HISS run on monoclinic HfO₂, zirconium–hydrogen defect pair (Zr_Hf–Hᵢ), net spin 0 μB at charge +1 and 1 μB at charge 0 (remark: one charge is never the lowest (negative U); the host also self-traps holes; such values missed their lab check) finished: PL FWHM (0 K, hole capture, initial charge 0) = 0.56 eV
HISS run on beta-Si₃N₄ (P6₃/m), arsenic replacing nitrogen (As_N), on the N site with 3 Si neighbours at a mean 1.74 Å, net spin 1 μB at charge +1 and 0 μB at charge 0, in a metastable form at charge +1 (remark: one charge is never the lowest (negative U); such values missed their lab check) finished: spectral width of the emission at T = 0 K (e⁻ capture, initial q = +1) = 0.57 eV
HSE06 run on 4H-SiC (P63mc), Pt on Si's site, on the hexagonal site of Si, net spin 1 μB at charge +1 and 2 μB at charge 0 (remark: the spin is unsure; such values missed their lab check) finished: spectral width of the emission at T = 0 K (e⁻ capture, initial q = +1) = 0.34 eV, PL FWHM (0 K, hole capture, initial charge 0) = 0.33 eV